crystal; space group; functional; calculated band-gap energy [eV]; experimental value
monoclinic BaCuPdF6; C2; HSE06; 4.10; -
B2 scandium antimonide; -; HSE06; 0.00; -
orthorhombic BaInF5; P212121; HSE06; 6.52; -
monoclinic Na3Mn2PuSe6; C2/m; HSE06; 0.00; -
monoclinic VF3 (vanadium(III) fluoride); C2/c; HSE06; 3.20; -
cubic Cs2TlPCl6; Fm-3m; HSE06; 1.44; -
SiTe; Cmc21; GW (G0W0@r2SCAN); 1.19; SiTe (amorphous): optical gap 1.24 eV (mobility edge to mobility edge transition, pump-probe reflectivity)
blödite (Na2Mg(SO4)2·4H2O); -; HSE06; 7.28; -
orthorhombic SiO2 (silica); Pnnm; HSE06; 7.45; SiO2 (amorphous, fused silica): band gap 9.0 eV (298 K)
tetragonal MnPtAu2; I4/mmm; r2SCAN; 0.00; -
hexagonal AlHf3N2; P63/mmc; HSE06; 0.00; -
monoclinic K4U3O8(AsO4)2; P21/c; HSE06; 4.00; -
Sr3CaBi2O9; P-1; HSE06; 2.26; -
orthorhombic BaZnS2; Pnma; HSE06; 3.23; -
tetragonal La2Pt3Ga4Al; P-4m2; r2SCAN; 0.00; -
Ba2AlRuO6; Fm-3m; HSE06; 2.00; -
Pd2Se; C2/c; r2SCAN; 0.00; Pd2Se (phase not stated): band gap 0 eV (a metal, no gap)
CeCuOS; P4/nmm; HSE06; 2.54; -
tetragonal Ag2TcF6; P42/mnm; HSE06; 3.77; -
triclinic C9H16CuN2O7; P-1; HSE06; 4.26; -
hexagonal CaZnPb; P63mc; r2SCAN; 0.00; -
NaMn(SO4)2; P-1; r2SCAN+U; 1.19; -
CoTi5N6; C2/m; HSE06; 0.00; -
monoclinic SbO(PO4); C2/c; GW (G0W0@r2SCAN); 6.02; -
tetragonal RbK2Ni2F7; I4/mmm; HSE06; 6.28; -
pseudo-hollandite TlCr5S8; -; HSE06; 1.85; -
La5ZnSn2; I4/mcm; r2SCAN; 0.00; -
monoclinic VSI; P21/m; r2SCAN+rVV10; 0.00; -
triclinic MgAl2Si6O16; P1; HSE06; 6.62; -
rhombohedral La2SeCl2; R-3m; HSE06; 0.00; -
monoclinic Cr2VTe4; Cm; HSE06; 0.00; -
trigonal Mn3I7Br; P3m1; HSE06; 0.00; -